At the r²SCAN+rVV10 level, tetragonal MgF₂(100) grown on cubic PbS(100) shows a work of separation of 0.261 J/m2, a shortest distance across the interface of 3.06 Å and a dipole-induced potential shift at the interface of 0.0845 eV.

At the r²SCAN+rVV10 level, rhombohedral PtTe(0001) grown on bcc W(111) shows a work of separation of 2.16 J/m2, a shortest distance across the interface of 2.61 Å and a contact potential difference Φ(PtTe) − Φ(W) of 0.458 eV.

According to r²SCAN+rVV10 with HSE06 band edges, a film of cubic SiC₂N₄(110) on tetragonal AlGaAs₂(100) [zincblende (110)] has a valence band offset (SiC₂N₄ relative to AlGaAs₂) of -1.78 eV and a conduction band offset (SiC₂N₄ relative to AlGaAs₂) of 2.03 eV.

At the r²SCAN+rVV10 level, P-3m1 La2O3(0001) on F-43m InSb(100) shows a work of separation of 0.495 J/m2, a shortest distance across the interface of 2.20 Å and a dipole-induced potential shift at the interface of -0.900 eV.

According to r²SCAN+rVV10 with HSE06 band edges, orthorhombic NiGe(101) on an antifluorite K₂Te(110) substrate (remark: this method failed a lab check: a barrier's change between two metals on one substrate) has a barrier height ΦBn of 0.786 eV and a barrier height ΦBp of 2.00 eV.

According to r²SCAN+rVV10 with HSE06 band edges, orthorhombic NiGe(101) on an orthorhombic Ba₂ZnBi₂(110) substrate (remark: this method failed a lab check: a barrier's change between two metals on one substrate) has a barrier height ΦBn of 0.0514 eV and a barrier height ΦBp of -0.0195 eV.

At the r²SCAN+rVV10 level, zinc-blende BeTe(110) grown on tetragonal AgGaSe₂(101) shows a work of separation of 0.605 J/m2, a shortest distance across the interface of 2.20 Å and a dipole-induced potential shift at the interface of -0.125 eV.

At the r²SCAN+rVV10 with HSE06 band edges level, a film of monoclinic ScAl₃N₄(010) [wurtzite (11-20)] on α-Cr₂O₃(011̄2) shows a valence band offset (ScAl₃N₄ relative to Cr₂O₃) of 0.130 eV and a conduction band offset (ScAl₃N₄ relative to Cr₂O₃) of 0.625 eV.

According to r²SCAN+rVV10, K₂Ca(SeO₃)₂ (space group #166) has a ΔEf of -1.9 eV atom⁻¹.

At the r²SCAN+rVV10 level, Cu(001) on TiO2(110) (brookite structure) (remark: this method failed a lab check: a work of adhesion's change between two substrates) shows a work of separation of 0.910 J/m2, an adhesion work (no more than twice the surface energy of the metal) of 0.914 J/m2 and a contact angle of 123 degrees.

At the r²SCAN+rVV10 level, rhombohedral RbSmO₂(0001) grown on cubic ZrO₂(111) shows a work of separation of 0.262 J/m2, a shortest distance across the interface of 3.32 Å and a dipole-induced potential shift at the interface of -1.55 eV.

At the r²SCAN+rVV10 level, cubic MnO(100) grown on rhombohedral CuGaO₂(011̄2) shows a work of separation of 1.48 J/m2, a shortest distance across the interface of 2.05 Å and a dipole-induced potential shift at the interface of -1.48 eV.

According to r²SCAN+rVV10 with HSE06 band edges, monolayer ZrSe2 on graphite (remark: this method failed a lab check: a barrier's change between two contacts, against spectra) has a barrier height ΦBn of 0.224 eV and a barrier height ΦBp of 0.818 eV.

According to HSE06 with r²SCAN's spin-orbit shift, monolayer ZnPS₃ stacked on monolayer InSe has a computed Eg(InSe) of 2.39 eV and a computed Eg(ZnPS₃) of 3.43 eV.

At the r²SCAN+rVV10 level, cubic Li₂Te(111) grown on tetragonal La₂O₂Te(102), lattice match 4 shows a work of separation of 0.707 J/m2, a shortest distance across the interface of 1.86 Å and a dipole-induced potential shift at the interface of 0.694 eV.

At the r²SCAN+rVV10 with HSE06 band edges level, cubic TiN(100) on a hexagonal MnTe(101̄0) substrate (remark: this method failed a lab check: a barrier's change between two metals on one substrate) shows a barrier height ΦBn of 0.227 eV and a barrier height ΦBp of 0.838 eV.

At the r²SCAN+rVV10 level, cubic CoSi₂(111) grown on rhombohedral Bi₂Te₃(0001) (remark: this method failed a lab check: work of separation) shows a work of separation of 0.543 J/m2.

At the r²SCAN+rVV10 with HSE06 band edges level, rock-salt NdTe(100) on a hexagonal MoTe₂(0001) substrate (remark: this method failed a lab check: a barrier's change between two metals on one substrate; 4f levels left out) shows a barrier height ΦBn of 0.346 eV and a barrier height ΦBp of 0.863 eV.

At the r²SCAN+rVV10 with HSE06 band edges level, monolayer GeSe stacked on monolayer phosphorene (remark: this method failed a lab check: barrier for holes) shows a valence band offset (phosphorene relative to GeSe) of -0.347 eV.

At the HSE06 with spin–orbit coupling level, InAs0.9375P0.0625/In0.625Ga0.375As0.375P0.625 on InAs0.5P0.5(001) shows a conduction band offset (In₀.₆₂₅Ga₀.₃₇₅As₀.₃₇₅P₀.₆₂₅ relative to InAs₀.₉₃₇₅P₀.₀₆₂₅) of 0.328 eV, a valence band offset (InAs₀.₉₃₇₅P₀.₀₆₂₅ relative to In₀.₆₂₅Ga₀.₃₇₅As₀.₃₇₅P₀.₆₂₅) of 0.127 eV, a computed Eg(InAs₀.₉₃₇₅P₀.₀₆₂₅) of 0.375 eV and a computed Eg(In₀.₆₂₅Ga₀.₃₇₅As₀.₃₇₅P₀.₆₂₅) of 0.830 eV.

At the r²SCAN+rVV10 level, Fm-3m Co2FeAl(111) on P-3m1 CaO2H2(0001) (remark: this method failed a lab check: work of separation) shows a work of separation of 0.986 J/m2.

At the r²SCAN+rVV10 with HSE06 band edges level, P213 RuSi(100) on R-3m LiCoO2(0001) shows a valence band offset (RuSi relative to LiCoO₂) of 1.49 eV and a conduction band offset (RuSi relative to LiCoO₂) of -2.07 eV.

At the r²SCAN+rVV10 level, cubic CaS(100) grown on cubic ZnSe(100) shows a work of separation of 0.808 J/m2, a shortest distance across the interface of 2.38 Å and a dipole-induced potential shift at the interface of -1.22 eV.

According to r²SCAN+rVV10, tetragonal Sn(101) grown on δ-NbN(100), lattice match 2 has a work of separation of 1.25 J/m2, a shortest distance across the interface of 2.94 Å and a contact potential difference Φ(Sn) − Φ(NbN) of 1.22 eV.